DFT-r2SCAN gives Ir1 Rh2 Zn1 (I4/mmm) a volume per atom of 13.7 A^3/atom. r²SCAN+rVV10 predicts that H2 S1 Sn1 (Cm) (remark: doubtful: it relaxed to a cell whose proportions differ from the given one's by over 8%) has a volume per atom of 22.1 A^3/atom. DFT-r2SCAN gives Na2ZnO2 (Ibam) a volume per atom of 13.1 A^3/atom. DFT-HSE06 predicts that Cs2OsO2Br4 (C2/m) has a volume per atom of 34.7 A^3/atom.